Simulation summary

- amorphous HfO<sub>2</sub> with 6.7 OH/nm², tetrakis(dimethylamido)hafnium adsorbed, cell footprint 1.19 nm², gas pressure set to 10 Pa: transition-state theory on ωB97M-V//r2SCAN+rVV10 (remark: not checked against measurements; includes a rearrangement of the surface; one patch of a glass that a learned potential made) log10(θ) at adsorption-desorption equilibrium for the intact molecule, 250 °C, reactions ignored -0.1
- InMe3 adsorbed on dried amorphous SiO2, with strained, exposed Si and 1.4 free OH per nm², adsorbed as the whole molecule, 0.69 per square nanometre: r2SCAN+rVV10 (remark: one small patch, and a learned potential made the glass; the surface is metastable, as it has a lower form; at best metastable, as a reacted form is lower in r2SCAN+rVV10) closest bonding distance of adsorbate In to surface O 2.58 Å, largest change in indium-carbon bond length on adsorption 0.025 Å
- gaseous Rh(C5Me5)(CO)2, name: dicarbonyl(pentamethylcyclopentadienyl)rhodium: ωB97X-D3(BJ) minimum Rh–C distance between central atom and ligand 1.867 Å, longest centre–ligand distance r<sub>max</sub>(Rh–C) 2.280 Å, carbon–rhodium–carbon angle 92 degrees, C-Rh-C5Me5 angle 134 degrees
- the reaction CCO* → CO* + C* on Ir(211): RPBE//rev-vdW-DF2 (remark: not checked against measurements) energy of reaction with all species adsorbed separately -1.28 eV
- Σ59 (553)[1-10] symmetric tilt grain boundary in CsCl-type IrAl: RPBE (remark: not checked against measurements) separation work 2.82 J m⁻²
- bare alpha-Al<sub>2</sub>O<sub>3</sub> (0001), surface Al atom (bonded to 5 O; 1.5 Å below the adsorbate-free surface's top heavy atom) beside reacted SiI4 (split into I3Si (on Al and O) and I (on Al)), coverage = 0.73/nm2: r2SCAN on r2SCAN+rVV10 geometries (remark: other products may be lower) initial-state Bader charge of Al (no core hole) 2.49 e, Al Bader charge (core-hole state, incl. hole charge) 2.93 e
- AlN, Mo<sub>i</sub> migration, path: the lowest for long-range travel within one plane, charge +2: GGA-PBEsol (remark: not checked against measurements) E<sub>m</sub> 2.17 eV, pressure derivative of the migration barrier, dE_m/dP 0.5 Å^3
- polar orthorhombic (Pca21) Hf0.5Zr0.5O2, (111) film at -1% biaxial strain, one quasi-random Hf16Zr16O64 cell, uniform polarization reversal with the polar and spacer layers swapping roles: GGA-PBEsol (remark: the same calculation in r2SCAN+rVV10 missed its lab check; real films switch at far lower fields) intrinsic E<sub>c</sub> from the steepest slope of the path (forward) 14.0 MV/cm, intrinsic coercive field from the maximum slope of the switching path, backward 13.4 MV/cm
- interstitial H in amorphous InGaZnO4 of low density (5.53 g/cm³), 168-atom sample no. 2: HISS + transition-state theory with r2SCAN prefactors (remark: a learned potential made the glass; the activation energy is too high, to judge by measurements) effective activation energy of defect diffusion, charge state +1, 100 to 400 °C 1.36 eV, log10 of the diffusion pre-exponential factor D<sub>0</sub> in cm²/s, charge state +1, 100 to 400 °C -1.1
- clean MgO(100), O atom (bonded to O and 2 Mg of the surface) of adsorbed atomic O, coverage = 0.71/nm2: r2SCAN on r2SCAN+rVV10 geometries initial-state Bader charge of O (no core hole) -0.76 e
- gas-phase dissociative electron attachment e⁻ + CH2=C=O → CHCO + H⁻, parent molecule: ketene: ωB97M-V//ωB97X-D3(BJ) (remark: not checked against measurements) thermodynamic energy threshold E<sub>thr</sub> at 0 K 3.75 eV
- amorphous 3:1:1 indium-gallium-zinc oxide, In atom (neighbours O at 2.12, 2.30, 2.30, 2.35 and 2.35 Å; H at 1.74 Å; nearest metal In at 3.01 Å; 1.74 Å from the defect) at interstitial H (charge -1; as H on metal; nearest metals In at 1.7 Å, In at 2.1 Å, In at 3.1 Å, In at 3.5 Å and Ga at 4.0 Å): r2SCAN ΔSCF (remark: not checked against measurements; a learned potential made the glass; usually not the lowest form at this charge; includes a lasting rearrangement of the glass; without the cell's charged background, about 0.2 eV higher per unit of positive charge) In 3d core-level binding energy shift relative to the In average in the defect-free film 0.03 eV
- Pt/o-HfO<sub>2</sub>/Pt stack in short circuit ((001)-oriented Pca2_1 film, (111)-oriented metal), MFM stack with abrupt interfaces, single-domain FE of 8 cation layers, FCC platinum strained to the FE lattice, P counted from nonpolar cubic fluorite: HSE06 band edges on the r2SCAN+rVV10 line-up (remark: this method missed its lab check; the electrode is strained by up to 6.2%; an electrode reconstructed) n-type SBH (polarization away from the interface) 3.52 eV, electron Schottky barrier height with polarization pointing toward the interface 3.77 eV, φ<sub>Bp</sub> at the interface where P points from the electrode into the film 2.64 eV, p-type SBH (polarization into the interface) 2.39 eV
- LiAl<sub>3</sub> [No. 221], random distribution of lithium vacancies, Li-site fraction 23%, overall site fraction 5.8/100: r2SCAN on PBEsol geometries g(E<sub>F</sub>), electronic density of states per atom at the Fermi level 0.32 states/(eV atom)
- O interstitial in amorphous In-Ga-O (In:Ga = 1:1), at a site where it rests at charge 0 as a peroxide ion, with O bonded to Ga at 1.93 Å, and O bonded to Ga at 1.87 Å, Ga at 1.91 Å, Fermi level at the conduction band minimum, against ½O2: DD-PBE0 (remark: a learned potential made the glass; not checked against measurements, and a related check on crystals missed; a single hole may be bound too weakly; one site in one model) formation energy in charge state -1 0.17 eV
- an isolated pair of neutral Be and Cs atoms, lowest electronic state found, relative to the separate atoms: scalar-relativistic MP2 (remark: not checked against measurements) potential energy of interaction with the atoms 0.4 Å apart 907.7 eV, potential energy of interaction with the atoms 0.45 Å apart 682.0 eV, potential energy of interaction with the atoms 0.5 Å apart 520.7 eV, potential energy of interaction with the atoms 0.6 Å apart 311.8 eV, potential energy of interaction with the atoms 0.7 Å apart 194.6 eV, potential energy of interaction with the atoms 0.8 Å apart 127.8 eV
- alpha-GeTe [R3m], Br on Te's site, in the growth that favours it most, with chemical potentials relative to the elements of -1.08 eV for Br and -0.08 eV for Te: r2SCAN+rVV10 with HSE06 band edges + a hydrogenic model with r2SCAN's band mass (remark: not checked against measurements) E<sub>form</sub> at the VBM (q = 0) 1.54 eV
- hydrolysis of the Ge–O bond in the GeO<sub>2</sub> cluster model Ge(OH)<sub>3</sub>-OGe(OH)<sub>3</sub> by H2O in aqueous solution, model with 3 extra explicit waters, reacting associatively in pure water: r2SCAN-D4/SMD//B3LYP-D4 (remark: this method missed its lab check; in ωB97M-V/SMD it lies below a neighboring minimum, so is no barrier from that side) free energy of the Ge–O bond-forming transition state TS1 relative to the isolated reactants at 25 °C 20.8 kJ mol⁻¹, TS2 free energy referenced to the free reactants (H-transfer step, T = 25 °C) 24.3 kJ mol⁻¹, ΔG(TS3, H transfer) vs. separated reactants at 25 °C 25.8 kJ mol⁻¹
- interstitial H in amorphous In-Ga-Zn-O with an In:Ga:Zn atomic ratio of 4:1:1, number of atoms: 174, sample index: 7: HSE (remark: a learned potential made the glass; the activation energy is too high, to judge by measurements; corrected for the glass's own relaxation) long-range migration barrier from the lowest-energy site, charge state +1 1.14 eV
- Al_Hf–V_O pair at the 180° domain wall lying in the (010) plane of the polar o-phase (Pca2₁) of HfO<sub>2</sub>, for a complex in the +1 charge state at (0, 0, 0) and (0.25, -0.25, -0.25) of the nonpolar parent cell, 3-fold oxygen site, one complex per 53 Å² of Pbca-like wall, tetragonal distortion inverted, polar layers in registry: r2SCAN+rVV10 (remark: not checked against measurements; uncorrected for its images' field, which can attract the wall) trapping energy of the defect at the domain wall, positive if attractive -0.020 eV, abs(E<sub>domain</sub> 1 − E<sub>domain</sub> 2) of the defect 0.330 eV
- 4H-SiC [No. 186], vacant C lattice site, polytype 4H, cubic (k) C site, charge state +2, direction-averaged, carrier scattering of phonons omitted: r2SCAN + T-matrix and Boltzmann transport (remark: this method missed its lab check on dopants that give free carriers; the defect's scattering is probably a little low; a lower structure may have been missed; this charge state may not be the stable one) defect concentration for a 10% reduction in lattice thermal conductivity at 300 K 3.3e+18 cm⁻³, defect concentration for a 50% reduction in lattice thermal conductivity at 300 K 6.6e+19 cm⁻³
- homogeneous gas-phase protolytic reaction between Al(CH<sub>3</sub>)<sub>3</sub> and CH<sub>3</sub>OH producing Al(CH<sub>3</sub>O)(CH<sub>3</sub>)<sub>2</sub> and CH<sub>4</sub>: ωB97X-D3(BJ) S(products) − S(reactants) at 298 K and 1 bar -19.8 J/(mol K), ΣZPE(products) − ΣZPE(reactants) 1.9 kJ mol⁻¹
- Ga<sub>2</sub>O<sub>3</sub> with an amorphous structure, Ga atom (bonded to 5 O; 3.79 Å from the defect) at an O vacancy holding two H (charge +2; as one H on metal and a hydroxyl; the missing O was bonded to 4 Ga; nearest metals Ga at 1.8 Å, Ga at 2.1 Å, Ga at 2.2 Å, Ga at 2.4 Å and Ga at 3.3 Å): r²SCAN (remark: such values missed their lab check; a learned potential made the glass) ⁷¹Ga quadrupole coupling C_Q (eQV_zz/h) 16.4 MHz, quadrupolar asymmetry 0.27
- H interstitial at Si<sub>3</sub>N<sub>4</sub>/polar GaN interfaces, 5.4 Å into the GaN from interface 2, the N face, (000-1), of GaN against Si3N4, bonded to 1 Ga + 1 N at charge +1, bonded to 3 Ga at charge -1: HISS (remark: one site in one model; a metastable level in HSE06; the H stays a proton, with its electrons on the stack's own atoms; the same calculation in HSE06 missed its lab check) Fermi level position above the GaN VBM where the stable charge state changes between +1 and 0 3.95 eV, Fermi level position above the GaN VBM where the stable charge state changes between 0 and -1 2.44 eV
- gaseous Ta(NtBu)H2⁻, triplet, anion of: (tert-butylimido)dihydridotantalum: PBE0-D3(BJ)//ωB97X-D3(BJ) (remark: the singlet is spin-contaminated, so the true gap may differ much; a ground state's spin is unsure) relative electronic energy of the singlet (triplet = 0) 0.09 eV
- an extra Rb atom in amorphous Si3N4, charge +1, mean over cells: DD-PBE0 on r2SCAN geometries (remark: not checked against measurements; a learned potential made the glass; the guest binds to a flaw of the glass in some cells; a lower path may be missing) migration barrier over 10 Å from the lowest-energy site 6.82 eV
- Ru(0001) with one hcp-bound O atom per four top-layer Ru atoms (2×2 periodicity), C atom (in C6H14NSi; bonded to 3 H and C; one of 4 alike) of reacted SiH3(NiPr2) (split into C6H14NSi (on O and Ru) and 3 × H (on Ru)), coverage = 0.99/nm2: r2SCAN ΔSCF on r2SCAN+rVV10 geometries (remark: not checked against measurements; other products may be lower; the hole is probably overscreened in this small cell) C 1s binding energy shift with respect to C bound to 3 H and another C in gaseous SiH<sub>3</sub>(NiPr<sub>2</sub>) (adsorbate-free surface's work function added) -0.54 eV, ΔBE_final-state(C 1s) relative to C bonded to 3 H and C in SiH<sub>3</sub>(NiPr<sub>2</sub>)(g) after adding Φ of the adsorbate-free surface -1.29 eV
- the aqueous oxidation of the Si-H bond of SiH2F-H by peracetic acid, 3 further explicit waters, etchant at 1 mol/L, multistep oxidation: ωB97M-V/SMD//B3LYP-D4 (remark: this method missed its lab check) electronic energy change on forming the reactant complex from the isolated reactants -27.9 kJ mol⁻¹, electronic energy of TS1 (Si–O bond formation and H transfer) relative to the separated reactants -4.7 kJ mol⁻¹, ΔE<sub>elec</sub> of the intermediate (adduct) vs. separated reactants -10.4 kJ mol⁻¹, electronic energy of the second transition state relative to the separated reactants (H-O forms, Si-H breaks, O-O breaks and H transfer) 44.1 kJ/mol, relative electronic energy of the product complex (separated reactants set to zero) -486.1 kJ mol⁻¹
- Si, substitutional magnesium atom (Mg<sub>Si</sub>), charge +1, spin 3/2, about Td symmetry, nucleus: Mg with 4 Si at 2.59 to 2.62 Å, part of the defect and with the most spin: r2SCAN on HSE06 geometries (remark: a mean over unlike nuclei or directions; the isotropic part lacks core polarization) isotropic HFCC of magnesium-25 0.16 MHz, b(²⁵Mg) = (A∥ − a)/2 0.00 MHz
- the gas-phase dissociation Et2O → OEt + C2H5, parent molecule: diethyl ether: PBE0-D3(BJ)//ωB97X-D3(BJ) (remark: not checked against measurements; a structure keeps a stray imaginary mode) dissociation energy at 0 K 3.36 eV
- monoclinic P21/c Hf<sub>0.5</sub>Zr<sub>0.5</sub>O<sub>2</sub> with 6.25% cation-site Ga doping and 1.56% of O sites vacant for charge compensation, Hf<sub>15</sub>Zr<sub>15</sub>Ga<sub>2</sub>O<sub>63</sub> SQS supercell, one configuration, matched to the polar phase's (001) plane at 0% biaxial strain, own lowest-energy orientation: HSE06 on r2SCAN+rVV10 geometries (remark: not checked against measurements) ΔE relative to the polar Pca2_1 film -47.3 meV per formula unit
- Nb4N3 [I4/mmm], Al migration by the vacancy mechanism, on Nb's site, paired with a vacancy of Nb: RPBE on r2SCAN geometries (remark: not checked against measurements) solute–vacancy binding energy (positive = attractive) 0.16 eV